DFT results

We ran r²SCAN on r²SCAN+rVV10 geometries on a surface Rh atom (bonded to H and 9 Rh, and to S of the adsorbate; 0.1 Å above the adsorbate-free surface's top heavy atom; one of 2 alike) beside reacted H2S (split into S (on Rh) and 2 × H (on Rh)) on clean Rh(111) (coverage 1.01 × 10¹⁴ cm⁻²) (remark: other products may be lower) and found that its Bader charge of Rh (ground state) is 0.07 e and its Bader charge of Rh (with the core hole, counting its charge) is -0.05 e.